Computed values

[r²SCAN-D4/SMD//B3LYP-D4 with no outer waters] aqueous conversion of [CuI(H2O)4]⁺ (square pyramidal, doublet) to [CuI(H2O)5]⁺ (octahedral, doublet), balanced by liquid water (remark: not checked against measurements): standard Gibbs free energy change at 25 °C = 2.0 kJ mol⁻¹
[PBE0-D3(BJ)/SMD//B3LYP-D4 with no outer waters] aqueous conversion of [Hf(C2H5O7P2)(OH)(H2O)3] (pentagonal bipyramidal, singlet, ligand bound by 3 phosphoryl O, protonated at alcohol O and phosphoryl O) to [Hf(C2H6O7P2)(OH)2(H2O)] (octahedral, singlet, ligand bound by 1 alcohol OH and 2 phosphoryl O, protonated at coordinated alcohol O and phosphoryl O ×2), balanced by liquid water; ligand, in any protonation state: 1-hydroxyethane-1,1-diphosphonate (remark: not checked against measurements): standard Gibbs free energy change at 25 °C = -5.7 kJ mol⁻¹
[r²SCAN-D4/SMD//B3LYP-D4 with no outer waters] the aqueous conversion of [PbCl3]⁻ (trigonal pyramidal, singlet) to [PbCl3(H2O)]⁻ (seesaw, singlet), balanced by liquid water (remark: not checked against measurements): standard Gibbs free energy change at 25 °C = 23.9 kJ mol⁻¹
[PBE0-D3(BJ)/SMD//B3LYP-D4 with no outer waters] aqueous conversion of [TaO(C2HO4)(C2O4)(H2O)2] (pentagonal bipyramidal, singlet, ligand bound by 4 carboxyl O, protonated at carboxyl O) to [Ta(C2O4)2(OH)(H2O)] (octahedral, singlet, ligand bound by 4 carboxyl O), balanced by liquid water; ligand, in any protonation state: oxalate (remark: not checked against measurements): standard Gibbs free energy change at 25 °C = -6.8 kJ mol⁻¹
[LC-ωPBE-D3(BJ)/SMD//B3LYP-D4 with no outer waters] the aqueous conversion of [Fe(C2H7O7P2)(OH)(H2O)4]⁺ (octahedral, sextet, ligand bound by 1 phosphoryl O, protonated at alcohol O and phosphoryl O ×3) to [Fe(C2H6O7P2)(H2O)4]⁺ (octahedral, sextet, ligand bound by 2 phosphoryl O, protonated at alcohol O and phosphoryl O ×2), balanced by liquid water; ligand, in any protonation state: 1-hydroxyethane-1,1-diphosphonate (remark: not checked against measurements): standard Gibbs free energy change at 25 °C = -18.3 kJ mol⁻¹
[LC-ωPBE-D3(BJ)/SMD//B3LYP-D4 with no outer waters] aqueous conversion of [Mn(HO2)2(H2O2)(OH)(H2O)2] (octahedral, quintet, ligand bound by 2 O and 1 OH, protonated at O ×3 and coordinated O) to [Mn(HO2)3(H2O)3] (octahedral, quintet, ligand bound by 3 O, protonated at O ×3), balanced by liquid water; ligand, in any protonation state: peroxide (remark: not checked against measurements): standard Gibbs free energy change at 25 °C = -2.6 kJ mol⁻¹
[ωB97M-V/SMD//B3LYP-D4 with no outer waters] aqueous conversion of C6H9NO6 (singlet, protonated at amine N and carboxyl O ×2) to C6H9NO6 (singlet, closed by a hydrogen bond from an acidic OH to another of its oxygens, protonated at carboxyl O ×3), ligand, in any protonation state: nitrilotriacetate (remark: not checked against measurements): standard Gibbs free energy change at 25 °C = -0.8 kJ mol⁻¹
[ωB97M-V/SMD//B3LYP-D4 with no outer waters] aqueous conversion of [Al(C2H5NO2)(OH)(H2O)4]²⁺ (octahedral, singlet, ligand bound by 1 carboxyl O, protonated at amine N) to [Al(C2H4NO2)(H2O)4]²⁺ (octahedral, singlet, ligand bound by 1 amine N and 1 carboxyl O), balanced by liquid water; ligand, in any protonation state: glycinate (remark: not checked against measurements): standard Gibbs free energy change at 25 °C = -2.6 kJ mol⁻¹